First-principles data

TASK gives an O vacancy with added 2 H near the interface of HfO2/SiO2 on Si(001) (model 2) (in the silicon, 0.0 Å away from interface 1 with SiO₂, top (001) face) (remark: one site in one model; a metastable level in HSE06; the same calculation in HSE06 missed its lab check) an ε(+2/+1) − E_VBM, Si of 0.26 eV.
TASK predicts that an O-vacancy defect near the SiO₂/Si(001) interface, structure 2 (at a depth of 5.2 Å in amorphous SiO₂ from interface 1) (remark: one site in one model; one charge is only metastable; the same calculation in HSE06 missed its lab check) has an ε(+2/0) − E_VBM, Si of -1.01 eV and an ε(+1/0) − E_VBM, Si of -2.09 eV.
TASK gives a Si monovacancy near the interface between Si₃N₄ and Si(001) (3.8 Å from interface 1 into the Si, bonded to 4 Si atoms) (remark: one site in one model; the defect moves or rebonds away from this site; includes a wider rearrangement of the stack; the carrier is trapped on other atoms nearby; its rebonding leaves an atom further out short of a bond; not converged with the cell's size; the same calculation in HSE06 missed its lab check) an ε(0/-1) − E_VBM, Si of 0.49 eV.
HISS predicts that the W_Si point defect near the Si₄O₅N₂/Si(001) interface (1.4 Å deep in the a-Si₄O₅N₂ layer measured from interface 2, bonded to 1 N and 3 O) (remark: one site in one model; one charge is only metastable; includes a wider rearrangement of the stack; its rebonding leaves an atom further out short of a bond; the same calculation in HSE06 missed its lab check) has an ε(-1/-2) − E_VBM, Si of 1.71 eV.
TASK predicts that Al₂O₃/Si(001) interface with a nearby oxygen vacancy (lower Si(001) face, interface 2 with a-Al₂O₃, site 2.3 Å into the Al₂O₃, bonded to 3 Al) (remark: one site in one model; one charge is only metastable; includes a wider rearrangement of the stack; the same calculation in HSE06 missed its lab check) has an ε(+1/0) − E_VBM, Si of 1.24 eV.
TASK gives V_Si plus added H close to the interface between Si₂N₂O and Si(001) (3.5 Å deep in Si, measured from interface 1) (remark: one site in one model; the same calculation in HSE06 missed its lab check) an ε(-1/-2) − E_VBM, Si of 0.97 eV.
HISS predicts that the O interstitial near the interfaces of a Hf₀.₅Zr₀.₅O₂/SiO₂/Si(001) gate stack (0.1 Å inside the Si at interface 4, the lower (001) face against SiO₂, bonds to 2 Si in the 0 charge state and to 2 Si in the -2 charge state) (remark: one site in one model; one charge is only metastable; the defect moves or rebonds away from this site; not converged with the cell's size; the same calculation in HSE06 missed its lab check) has an ε(0/-1) − E_VBM, Si of 2.45 eV.